{"formula": "trigonal ZrSiC2", "sg": "P3m1, no. 156", "xc": "GGA-PBE", "remark": "doubtful: it includes the strain energy of another functional's geometry", "formation energy [eV/atom]": -0.03}
{"formula": "orthorhombic AuCdGe8", "sg": "Cmmm, no. 65", "xc": "PW91", "formation energy [eV/atom]": 0.18}
{"formula": "HfMoC", "sg": "P3m1", "xc": "PET-OMat-S (machine-learned potential)", "formation energy [eV/atom]": -0.46}
{"formula": "trigonal PbSi4C3Ge2", "sg": "P3m1, no. 156", "xc": "GGA-PBEsol", "formation energy [eV/atom]": 0.06}